Calculated properties

We ran ωB97M-V/SMD//B3LYP-D4 on the reaction of Si(OH)3-OH with the H2PO4⁻ ion in water that breaks the Si-O bond (extra explicit waters: 3, etchant: 1 M, mechanism: associative) (remark: this method missed its lab check) and found that its continuum solvation part of the Gibbs energy barrier at 25 °C is 95.9 kJ/mol, its zero-point part of the Gibbs energy barrier at 25 °C is 5.9 kJ/mol, its thermal enthalpy part of the Gibbs energy barrier at 25 °C is -4.4 kJ/mol and its entropic (-TΔS) part of the Gibbs energy barrier at 25 °C is 61.0 kJ/mol. When the aqueous cleavage of the Hf-O bond of Hf(OH)3-OHf(OH)3 (a cluster model of HfO2) by OH⁻ (4 further explicit waters, etchant at 1 mol/L, hydrolysis) is calculated with ωB97M-V/SMD//B3LYP-D4 (remark: this method missed its lab check; the metal has fewer neighbors than in many solids, so may react far more easily than its film; the metal may hold too few waters; ωB97M-V's barriers on metals are below measured ones; forms with a further bridge, which can be much lower, were left out), the continuum solvation part of the Gibbs energy barrier at 25 °C is 7.4 kJ/mol, the zero-point part of the Gibbs energy barrier at 25 °C is 2.5 kJ/mol and the thermal enthalpy part of the Gibbs energy barrier at 25 °C is -3.1 kJ/mol.